First-principles data

According to r2SCAN meta-GGA, IrCu3 in Pmmn has a formation energy of 0.06 eV per atom.
At the r2SCAN meta-GGA level, Mg6O5(O2) in P4/mmm shows a magnetic moment of 0.00 μB per atom.
At the DFT (PBEsol) level, NbIr4Zn3 in C2/m shows a volume of 14.3 Å³ per atom.
According to r2SCAN meta-GGA, K2HfZr3N6 in Amm2 has a bulk modulus of 154 GPa.
At the r2SCAN meta-GGA level, TaNb2B4 in Immm shows a density of 9.35 g/cm³, an energy above competing phases of 15 meV/atom, a cohesive energy of 7.34 eV/atom and a states at Fermi level of 0.27 per eV per atom.
At the r2SCAN meta-GGA level, BaSrGeO4 in Pnma shows a formation energy of -2.71 eV per atom.
At the HSE06 hybrid DFT level, Sm6Ge2RuS14 in P3 (remark: 4f levels left out) shows a calculated band gap with spin-orbit coupling of 2.22 eV.
According to r²SCAN+rVV10, HfSnS4 in P2/m has a volume of 22.9 Å³ per atom.
According to HSE06 hybrid DFT, PoTeO4 in P21/c (carriers: electrons) has a least vertical distance from the electrons' band to the next, near its edge, in HSE06, up to 5 eV of 0.01 eV.
At the r2SCAN meta-GGA level, stannite Cu2ZnGeS4 in I-42m shows a bulk modulus of 83 GPa.
According to HSE06 hybrid DFT, monoclinic gallium monotelluride has a calculated band gap of 1.86 eV. Measurements on it find a band gap of 1.8 eV (layered, 0 K).
At the r2SCAN meta-GGA level, Mg4Ti3N6 in R-3m shows an energy above competing phases of 24 meV/atom and a states at Fermi level of 0.14 per eV per atom.
According to r2SCAN meta-GGA, Ti2TaW2C5 in R-3m has a calculated band gap of 0.00 eV.
At the r²SCAN+rVV10 level, the (10-11) facet of PdBi in P63/mmc shows a work function of 4.46 eV.
According to r2SCAN meta-GGA, Cd2SeS in I41/amd has a shear modulus of 36 GPa and a Young's modulus of 93 GPa.
At the r2SCAN meta-GGA level, CsLaPd4Si4 in P4/mmm shows a magnetic moment of 0.00 μB per atom.
At the r2SCAN meta-GGA level, the (011) facet of MnP-type palladium monogermanide shows a surface energy of 1.00 J/m².
According to r²SCAN, against HSE06's band edges, Sc-site Zr (Zr_Sc) in BaSrScO3Cl in P-421m has a dopant donor level below the conduction-band bottom of 0.62 eV and a defect's deepest level, from the nearer band edge of 0.62 eV.
At the r²SCAN+rVV10 level, Cs4Ge11Si12 in Pm-3n shows a magnetic moment of 0.00 μB per atom.
At the r2SCAN meta-GGA level, Ag8InAl6TcF32 in P-1 shows a shear modulus of 20 GPa and a Young's modulus of 54 GPa.
According to r2SCAN meta-GGA, the (100) facet of Tb2MgS4 in Fd-3m (alternative slab cut) (remark: may be polar) has a surface energy of 0.86 J/m².
At the r2SCAN meta-GGA level, CaMg2AsP in P3m1 shows a density of 2.89 g/cm³, an energy above competing phases of 4 meV/atom and a cohesive energy of 3.49 eV/atom.
At the r2SCAN meta-GGA level, CoGa3Si2O10 in P21212 shows a magnetic moment of 0.00 μB per atom.
According to r2SCAN meta-GGA, Fe19Ga3GeTe4 in Pmm2 has a shear modulus of 46 GPa and a Young's modulus of 121 GPa.
At the DFT (PBEsol) level, Cs3LaIrO6 in R-3c shows a formation energy of -1.74 eV per atom.
At the r²SCAN+rVV10 level, Zn15PtTe16 in I-42m shows a volume of 27.9 Å³ per atom.
According to r²SCAN+rVV10, the (10-12) facet of WMoTe4 in P-6m2 (remark: perhaps lowered by a distortion) has a surface energy of 0.87 J/m².
According to r²SCAN+rVV10, BaC6 in P63/mmc has a density of 4.10 g/cm³, an energy above competing phases of -39 meV/atom, a cohesive energy of 7.09 eV/atom and a states at Fermi level of 0.21 per eV per atom.
According to r²SCAN+U+rVV10, SrV2F12 in C2/c (without spin polarization) has a density of 3.53 g/cm³.
According to DFT (PBEsol), the (001) facet of Pd2RhTe2Se in Pnma has a surface energy of 0.57 J/m².
At the r²SCAN+U+rVV10 level, the (100) facet of Rb2Cu3O4 in C2/m shows a surface energy of 0.28 J/m².
According to HSE06 hybrid DFT, OsSbP in P21/c has a calculated band gap of 1.01 eV.